| compound | symmetry | system | theory | calculated largest energy gap near the Fermi level [eV] | calculated ε(lowest unoccupied) − ε(highest occupied) [eV] | experimental value |
|---|---|---|---|---|---|---|
| ordered W₀.₇₅Mo₀.₂₅Se₀.₇₅Te₁.₂₅ | Cm, No. 8 | Ta-for-W substitution (site 2 of 3), sublattice concentration 1/6 | HSE06 | 0.759 | 0.000 | - |
| C40 CrSi₂ | - | - | LDA | 0.300 | 0.300 | band gap = 0.35 eV (C40 hexagonal, indirect) |